First-principles data

## monoclinic ordered CdS0.25Se0.75 (space group #6), -1.6% biaxial strain in the (001) plane
r2SCAN results
strain energy Es: 3.128 meV/atom
⟨σ∥⟩ (tension positive): -1.119 GPa

## trigonal CsSrBiBr6 (space group #149), +1.6% biaxial strain in the (11-20) plane, other dimensions held
PBEsol results
strain energy Es: 1.355 meV/atom
⟨σ∥⟩ (tension positive): 0.299 GPa

## orthorhombic BaPbLu4O8 (space group #38), +1.5% biaxial strain in the (001) plane
PBEsol results
strain energy Es: 4.324 meV/atom
⟨σ∥⟩ (tension positive): 3.135 GPa

## orthorhombic K2MgH3F (space group #71), -1% biaxial strain in the (001) plane
LDA results
strain energy Es: 0.975 meV/atom
⟨σ∥⟩ (tension positive): -0.896 GPa

## rhombohedral Pb3Sn2S4Se (space group #160), +1.6% biaxial strain in the (0001) plane
optB88-vdW results
strain energy Es: 3.201 meV/atom
⟨σ∥⟩ (tension positive): 1.206 GPa

## trigonal Ba3SrNb2O9 (space group #164), -4.5% biaxial strain in the (10-10) plane, other dimensions held
PBEsol results
strain energy Es: 49.94 meV/atom
⟨σ∥⟩ (tension positive): -13.24 GPa

## rhombohedral LaPdCuZn (space group #160), -3.6% biaxial strain in the (11-20) plane
PET-OMat-S (machine-learned potential) results
strain energy Es: 19.92 meV/atom
⟨σ∥⟩ (tension positive): -4.568 GPa

## CsRb2KS2 (space group P-4m2), +2.4% uniaxial strain along [100]
PET-OMat-S+D3(BJ) (machine-learned potential) results
strain energy Es: 1.213 meV/atom
uniaxial stress σ (positive in tension): 0.417 GPa

## YSc2InN4 (space group I4/mmm), -1% uniaxial strain along [110]
r2SCAN results
strain energy Es: 1.362 meV/atom
uniaxial stress σ (positive in tension): -3.219 GPa

## Zn3S2Te (space group I-4m2), -0.5% uniaxial strain along [001]
PBEsol results
strain energy Es: 0.097 meV/atom
uniaxial stress σ (positive in tension): -0.240 GPa

## tetragonal RbMg4P2As (space group #123), +3.6% uniaxial strain along [100], other dimensions held
PBEsol+D3(BJ) results
strain energy Es: 8.828 meV/atom
uniaxial stress σ (positive in tension): 3.272 GPa

## orthorhombic B3N2P (space group #44), -0.5% biaxial strain in the (100) plane
GFN1-xTB (tight binding) results
strain energy Es: 0.873 meV/atom
⟨σ∥⟩ (tension positive): -3.623 GPa

## hexagonal Mn5Fe (space group #189), +1.12% shear strain between [11-20] and [1-100]
PET-OMat-S (machine-learned potential) results
strain energy Es: 0.458 meV/atom
σ_shear: 1.180 GPa

## D019 WCo3 (space group P63/mmc), +3% biaxial strain in the (10-10) plane, other dimensions held
EAM (force field) results
strain energy Es: -47.27 meV/atom
⟨σ∥⟩ (tension positive): 3.448 GPa

## orthorhombic ordered Ga0.5Al0.5N (space group #59), -3% biaxial strain in the (100) plane
PET-OMat-S+D3(BJ) (machine-learned potential) results
strain energy Es: 31.61 meV/atom
⟨σ∥⟩ (tension positive): -19.48 GPa

## SnSi3 (space group Pmma), -2% uniaxial strain along [001]
GFN1-xTB (tight binding) results
strain energy Es: 1.693 meV/atom
uniaxial stress σ (positive in tension): -1.217 GPa

## rhombohedral In4Ga3P3As4 (space group #160), +3% uniaxial strain along [0001], other dimensions held
PBEsol results
strain energy Es: 8.477 meV/atom
uniaxial stress σ (positive in tension): 3.620 GPa

## SnGeSi4 (space group I-4m2), -0.75% biaxial strain in the (001) plane
LDA results
strain energy Es: 1.181 meV/atom
⟨σ∥⟩ (tension positive): -1.102 GPa

## orthorhombic CaO3 (space group #41), +1.5% biaxial strain in the (001) plane, other dimensions held
SevenNet-0 (machine-learned potential) results
strain energy Es: 2.953 meV/atom
⟨σ∥⟩ (tension positive): 2.386 GPa

## monoclinic ordered In0.6Ga0.4P0.4Sb0.6 (space group #5), +0.8% biaxial strain in the (010) plane
r2SCAN+D3(BJ) results
strain energy Es: 0.959 meV/atom
⟨σ∥⟩ (tension positive): 0.676 GPa

## orthorhombic ordered Cd0.75Zn0.25Te (space group #38), +3% uniaxial strain along [100]
vdW-DF-C09 results
strain energy Es: 3.164 meV/atom
uniaxial stress σ (positive in tension): 1.067 GPa

## AlN, +1.5% shear strain between [1-100] and [11-20]
r2SCAN results
strain energy Es: 0.991 meV/atom
σ_shear: 2.042 GPa

## monoclinic Cs2Ga2As2O (space group #12), +6.75% shear strain between [100] and [010]
SevenNet-l3i5 (machine-learned potential) results
strain energy Es: 4.979 meV/atom
σ_shear: 0.832 GPa

## monoclinic ordered SrLuCuSe1.5S1.5 (space group #8), -1.5% uniaxial strain along [010]
PBEsol results
strain energy Es: 1.829 meV/atom
uniaxial stress σ (positive in tension): -1.817 GPa